r²SCAN+U shifted to the HSE06 gap gives the zinc cobalt tantalum oxide Zn2CoTa2O8 [C2/c] a threshold energy for direct absorption of 1 per micrometer of 4.47 eV, a calculated onset energy in excess of the band gap Eg of 0.28 eV, a threshold energy for direct absorption of 10 per micrometer of 5.31 eV, a direct absorption coefficient at 589 nm of 0.00 per μm and an ideal PCE at 0.5 μm absorber thickness (direct transitions only) of 0.0 %. r²SCAN shifted to the HSE06 gap + SOC gives Li2PbSnBr6 [R3] a threshold energy for direct absorption of 1 per micrometer of 3.27 eV, a calculated onset energy in excess of the band gap Eg of 0.06 eV, a threshold energy for direct absorption of 10 per micrometer of 3.38 eV, a direct absorption coefficient at 589 nm of 0.00 per μm and an ideal PCE at 0.5 μm absorber thickness (direct transitions only) of 2.4 %. r²SCAN shifted to the HSE06 gap gives Sr2Ti4O9F2 [C2/m] a threshold energy for direct absorption of 1 per micrometer of 4.47 eV, a calculated onset energy in excess of the band gap Eg of 0.23 eV, a threshold energy for direct absorption of 10 per micrometer of 4.99 eV, a direct absorption coefficient at 589 nm of 0.00 per μm and an ideal PCE at 0.5 μm absorber thickness (direct transitions only) of 0.0 %. r²SCAN shifted to the HSE06 gap predicts that BaSc2Si3O10 [P21/m] has a threshold energy for direct absorption of 1 per micrometer of 6.91 eV, a calculated onset energy in excess of the band gap Eg of 0.07 eV, a threshold energy for direct absorption of 10 per micrometer of 6.96 eV, a direct absorption coefficient at 589 nm of 0.00 per μm and an ideal PCE at 0.5 μm absorber thickness (direct transitions only) of 0.0 %.